r2SCAN meta-GGA gives Nb$_5$Si$_4$ (P4$_1$2$_1$2) a D$_{calc}$ of 6.74 g cm⁻³, an energy above the convex hull of competing phases of 44 meV/atom, a cohesive energy of 6.29 eV per atom and a density of states at the Fermi level of 0.58 per eV per atom.